Computed values

Compound	Space group	Case	Functional	Remark	ΔE relative to the Cm configuration [meV atom⁻¹]
ordered Sn0.625Ge0.375O	No. 99	P4mm order with 50% unlike pairs	vdW-DF-cx	doubtful: it includes the strain energy of another functional's geometry	-5.158
ordered Ga0.5Al0.5As	No. 9	-	PBE	doubtful: it includes the strain energy of another functional's geometry	-0.015
ordered Sn0.125Ge0.125Si0.75	No. 1	P1 order with 67% unlike pairs	GFN1-xTB (tight binding)	-	-0.737
Ge2BiSbTe5	No. 1	P1 order with 67% unlike pairs	rVV10	doubtful: it includes the strain energy of another functional's geometry	0.866
ordered In0.25Ga0.5Al0.25Sb	No. 1	P1 order with 60% unlike pairs	PBE	-	0.292
ordered Sn0.5Si0.5C4	No. 1	P1 order with 80% unlike pairs	PBE	doubtful: it includes the strain energy of another functional's geometry	16.50
ordered PtSe0.5Te1.5	No. 2	-	WC	doubtful: it includes the strain energy of another functional's geometry	1.530
ordered NbAs0.75P0.25	No. 1	P1 order with 44% unlike pairs	SevenNet-0 (machine-learned potential)	-	2.484
ScAlN2	R-3m	-	PET-OMat-S+D3(BJ) (machine-learned potential)	-	-29.79
Y2HfTiO7	No. 12	C2/m order with 0% unlike pairs	WC	-	9.984
Mg4Zn3O7	C2/m	C2/m order with 48% unlike pairs	rigid-ion Morse (force field)	-	-0.154
GaAl2P3	No. 36	Cmc21 order with 44% unlike pairs	PBE+D3(BJ)	doubtful: it includes the strain energy of another functional's geometry	-0.012
TaVMoO8	No. 1	P1 order with 100% unlike pairs	LDA	doubtful: it includes the strain energy of another functional's geometry	6.563
Cd2VAsO7	No. 12	C2/m order with 0% unlike pairs	PBE	doubtful: it includes the strain energy of another functional's geometry	10.10
Li3PSeS3	No. 40	-	RPBE	doubtful: it includes the strain energy of another functional's geometry	2.359
GaAl2Sb3	No. 44	-	LDA	doubtful: it includes the strain energy of another functional's geometry	0.194
Sc3Al2InN6	No. 2	P-1 order with 36% unlike pairs	r2SCAN	-	-6.825
Sc2GeSiO7	No. 12	C2/m order with 100% unlike pairs	r2SCAN	doubtful: it includes the strain energy of another functional's geometry	0.744